First-principles data

HSE06+rVV10 on r2SCAN+rVV10 geometries gives one W atom on free-standing monolayer 1T-HfS2 with two S vacancies, one in each face and as close as they can be (remark: the same calculation in r2SCAN+rVV10 missed its lab check) an E_ads at the most favorable site, referenced to the isolated atom, positive for binding of 5.30 eV, a saddle-point energy for passing through, measured from the free-atom limit of -3.81 eV, an energy at the global minimum site vs. adatom on the pristine sheet of -0.99 eV and a transition-state energy of through-layer migration, adatom on the pristine layer as reference of 0.50 eV.

HSE06+rVV10 on r2SCAN+rVV10 geometries gives single Ag atom on free-standing graphene with a C monovacancy whose 3 edge atoms are substituted by N (remark: the same calculation in r2SCAN+rVV10 missed its lab check) an E_ads at the most favorable site, referenced to the isolated atom, positive for binding of 2.24 eV, a saddle-point energy for passing through, measured from the free-atom limit of 2.52 eV, an energy at the global minimum site vs. adatom on the pristine sheet of -2.06 eV and a transition-state energy of through-layer migration, adatom on the pristine layer as reference of 2.69 eV.

HSE06+rVV10 on r2SCAN+rVV10 geometries predicts that single Hf atom on unsupported graphene with a six-carbon pore, one hexagon in size, whose 6 pore-edge atoms are substituted by N (remark: the same calculation in r2SCAN+rVV10 missed its lab check) has an E_ads at the most favorable site, referenced to the isolated atom, positive for binding of 7.88 eV and an energy at the global minimum site vs. adatom on the pristine sheet of -6.25 eV.

r²SCAN gives the S-S pair (S on Cu's site) in Cu (space group Fm-3m) (108-site supercell) (remark: this method missed its lab check on indium's pairs in Cu and Ag; the two sharing one site, which wasn't tried, may be lower; the interaction reaches far, so further shells and periodic images may matter) a binding energy (most stable structure identified, positive for attraction and negative for repulsion) of 0.376 eV.

r2SCAN+rVV10 gives one Ta atom on suspended single-layer h-BN with a 21.8° tilt GB made of 5-7 rings, B-B bonded (remark: this method missed its lab check) an E_ads at the most favorable site, referenced to the isolated atom, positive for binding of 1.88 eV, a saddle-point energy for passing through, measured from the free-atom limit of 0.18 eV, an E_f at the lowest-energy site (μ_Ta = bulk Ta) of 6.42 eV, an ETS for penetration vs. bulk Ta of 8.48 eV, an energy at the global minimum site vs. adatom on the pristine sheet of -1.08 eV and a transition-state energy of through-layer migration, adatom on the pristine layer as reference of 0.98 eV.

r2SCAN+rVV10 predicts that one Li atom on a free-standing trigonal-prismatic (1H) WS2 monolayer missing two adjacent S atoms from its upper face (remark: this method missed its lab check) has an E_ads at the most favorable site, referenced to the isolated atom, positive for binding of 2.49 eV, a saddle-point energy for passing through, measured from the free-atom limit of 2.84 eV, an E_f at the lowest-energy site (μ_Li = bulk Li) of -0.87 eV, an ETS for penetration vs. bulk Li of 4.46 eV, an energy at the global minimum site vs. adatom on the pristine sheet of -1.05 eV and a transition-state energy of through-layer migration, adatom on the pristine layer as reference of 4.28 eV.

rev-vdW-DF2 on r2SCAN+rVV10 geometries gives one Fe atom on a substrate-free 1H-MoTe2 single layer with an isolated Te vacancy in the upper atomic plane of Te (remark: the same calculation in r2SCAN+rVV10 missed its lab check) an E_ads at the most favorable site, referenced to the isolated atom, positive for binding of 4.22 eV, a saddle-point energy for passing through, measured from the free-atom limit of -1.41 eV, an energy at the global minimum site vs. adatom on the pristine sheet of -2.73 eV and a transition-state energy of through-layer migration, adatom on the pristine layer as reference of 0.08 eV.

rev-vdW-DF2 on r2SCAN+rVV10 geometries predicts that one Y adatom on unsupported graphene with a divacancy whose 4 edge carbons are replaced in alternation by N and O (remark: the same calculation in r2SCAN+rVV10 missed its lab check) has an E_ads at the most favorable site, referenced to the isolated atom, positive for binding of 6.20 eV, a saddle-point energy for passing through, measured from the free-atom limit of -4.33 eV, an energy at the global minimum site vs. adatom on the pristine sheet of -4.50 eV and a transition-state energy of through-layer migration, adatom on the pristine layer as reference of -2.63 eV.

r²SCAN predicts that the N-O pair (interstitial N and interstitial O) in Mo (space group Im-3m) (108-site supercell, 2.52 Å apart, sharing 2 host neighbours, N beside 6 Mo, O beside 4 Mo) (remark: not checked against measurements; the interaction reaches far, so further shells and periodic images may matter) has a binding energy (positive for attraction) of 0.569 eV.

HSE06+rVV10 on r2SCAN+rVV10 geometries gives Li single atom on pristine 1T-phase SnS2 monolayer, free-standing (remark: the same calculation in r2SCAN+rVV10 missed its lab check) an E_ads at the most favorable site, referenced to the isolated atom, positive for binding of 2.64 eV and a saddle-point energy for passing through, measured from the free-atom limit of 0.28 eV.

rev-vdW-DF2 on r2SCAN+rVV10 geometries gives single-atom Rh on a free-standing graphene monolayer with a C divacancy (remark: the same calculation in r2SCAN+rVV10 missed its lab check) an E_ads at the most favorable site, referenced to the isolated atom, positive for binding of 6.79 eV, a saddle-point energy for passing through, measured from the free-atom limit of -6.08 eV, an energy at the global minimum site vs. adatom on the pristine sheet of -5.02 eV and a transition-state energy of through-layer migration, adatom on the pristine layer as reference of -4.31 eV.

rev-vdW-DF2 on r2SCAN+rVV10 geometries predicts that one Rh atom on free-standing monolayer h-BN with a single B vacancy, at 2% biaxial tension (remark: the same calculation in r2SCAN+rVV10 missed its lab check) has an E_ads at the most favorable site, referenced to the isolated atom, positive for binding of 9.01 eV, a saddle-point energy for passing through, measured from the free-atom limit of -6.96 eV, an energy at the global minimum site vs. adatom on the pristine sheet of -7.54 eV and a transition-state energy of through-layer migration, adatom on the pristine layer as reference of -5.49 eV.

rev-vdW-DF2 on r2SCAN+rVV10 geometries gives Cr single atom on pristine 1T-phase ZrS2 monolayer, free-standing (remark: the same calculation in r2SCAN+rVV10 missed its lab check) an E_ads at the most favorable site, referenced to the isolated atom, positive for binding of 3.01 eV.

RPBE on r2SCAN+rVV10 geometries gives one Sr atom on free-standing monolayer h-BN with a single B vacancy whose 3 rim atoms are replaced by O (remark: the same calculation in r2SCAN+rVV10 missed its lab check) an E_ads at the most favorable site, referenced to the isolated atom, positive for binding of -0.04 eV, a saddle-point energy for passing through, measured from the free-atom limit of 3.63 eV, an energy at the global minimum site vs. adatom on the pristine sheet of -0.09 eV and a transition-state energy of through-layer migration, adatom on the pristine layer as reference of 3.50 eV.

r2SCAN+rVV10 gives one V atom on free-standing monolayer h-BN with a 21.8° tilt boundary of pentagons and heptagons, with B-B bonds (remark: this method missed its lab check) an E_ads at the most favorable site, referenced to the isolated atom, positive for binding of 1.27 eV, a saddle-point energy for passing through, measured from the free-atom limit of 0.96 eV, an E_f at the lowest-energy site (μ_V = bulk V) of 3.64 eV, an ETS for penetration vs. bulk V of 5.87 eV, an energy at the global minimum site vs. adatom on the pristine sheet of -0.61 eV and a transition-state energy of through-layer migration, adatom on the pristine layer as reference of 1.63 eV.

rev-vdW-DF2 on r2SCAN+rVV10 geometries gives one K atom on free-standing monolayer 1H-MoSe2 with O in place of one Se of the upper face (remark: the same calculation in r2SCAN+rVV10 missed its lab check) an E_ads at the most favorable site, referenced to the isolated atom, positive for binding of 1.87 eV, a saddle-point energy for passing through, measured from the free-atom limit of 5.60 eV, an energy at the global minimum site vs. adatom on the pristine sheet of -0.60 eV and a transition-state energy of through-layer migration, adatom on the pristine layer as reference of 6.87 eV.

HSE06+rVV10 on r2SCAN+rVV10 geometries predicts that one Rh atom on free-standing monolayer 1H-MoS2 with two neighbouring S vacancies in the upper face (remark: the same calculation in r2SCAN+rVV10 missed its lab check) has an E_ads at the most favorable site, referenced to the isolated atom, positive for binding of 4.55 eV, a saddle-point energy for passing through, measured from the free-atom limit of -1.15 eV, an energy at the global minimum site vs. adatom on the pristine sheet of -1.91 eV and a transition-state energy of through-layer migration, adatom on the pristine layer as reference of 1.50 eV.

HSE06+rVV10 on r2SCAN+rVV10 geometries predicts that a single Sc adatom on suspended graphene with a tetravacancy made by removing one C atom and its three neighbours, each of its 6 edge atoms terminated by one H (remark: the same calculation in r2SCAN+rVV10 missed its lab check) has an E_ads at the most favorable site, referenced to the isolated atom, positive for binding of 2.91 eV, a saddle-point energy for passing through, measured from the free-atom limit of -2.71 eV, an energy at the global minimum site vs. adatom on the pristine sheet of -1.71 eV and a transition-state energy of through-layer migration, adatom on the pristine layer as reference of -1.51 eV.

rev-vdW-DF2 on r2SCAN+rVV10 geometries gives Li adatom on free-standing 1H-MoS2 monolayer with a θ = 21.8° 5-7 tilt GB featuring Mo-Mo bonds (remark: the same calculation in r2SCAN+rVV10 missed its lab check) an E_ads at the most favorable site, referenced to the isolated atom, positive for binding of 3.10 eV, a saddle-point energy for passing through, measured from the free-atom limit of -1.21 eV, an energy at the global minimum site vs. adatom on the pristine sheet of -1.38 eV and a transition-state energy of through-layer migration, adatom on the pristine layer as reference of 0.51 eV.

RPBE on rev-vdW-DF2 geometries gives one Re atom on free-standing monolayer 1H-TaS2 with one S vacancy in the upper face (remark: the same calculation in r2SCAN+rVV10 missed its lab check; a second code binds it more weakly) an E_ads at the most favorable site, referenced to the isolated atom, positive for binding of 4.53 eV and a saddle-point energy for passing through, measured from the free-atom limit of -2.35 eV.

RPBE on r2SCAN+rVV10 geometries predicts that one Ru atom on free-standing pristine monolayer h-BN, at 6% biaxial tension (remark: the same calculation in r2SCAN+rVV10 missed its lab check) has an E_ads at the most favorable site, referenced to the isolated atom, positive for binding of 0.94 eV and a saddle-point energy for passing through, measured from the free-atom limit of 2.63 eV.

HSE06+rVV10 on r2SCAN+rVV10 geometries gives Sb single atom on free-standing 1L h-BN with a four-atom vacancy cluster (one N plus three neighbours) whose 6 rim atoms are substituted by O (remark: the same calculation in r2SCAN+rVV10 missed its lab check) an E_ads at the most favorable site, referenced to the isolated atom, positive for binding of 0.21 eV, a saddle-point energy for passing through, measured from the free-atom limit of 2.19 eV, an energy at the global minimum site vs. adatom on the pristine sheet of -0.04 eV and a transition-state energy of through-layer migration, adatom on the pristine layer as reference of 2.37 eV.

PBEsol on rescaled r2SCAN geometries predicts that the F-N pair (F off-centre on a vacant Al site and interstitial N) in Al (space group Fm-3m) (108-site supercell) (remark: not checked against measurements; takes r2SCAN's k-mesh correction, which is too large for this functional; may include binding to the vacancy beside F; the interaction reaches far, so further shells and periodic images may matter) has a binding energy (most stable structure identified, positive for attraction and negative for repulsion) of 0.328 eV.

HSE06+rVV10 on r2SCAN+rVV10 geometries predicts that one Cu atom on free-standing monolayer 1T-SnS2 with one S vacancy in the upper face (remark: the same calculation in r2SCAN+rVV10 missed its lab check) has an E_ads at the most favorable site, referenced to the isolated atom, positive for binding of 3.40 eV, a saddle-point energy for passing through, measured from the free-atom limit of -1.71 eV, an energy at the global minimum site vs. adatom on the pristine sheet of -0.85 eV and a transition-state energy of through-layer migration, adatom on the pristine layer as reference of 0.84 eV.